Simulation summary

rev-vdW-DF2 gives In5Ga3Te4Se4 (P3m1) (at 6 GPa) a volume per atom of 26.7 Å3/atom.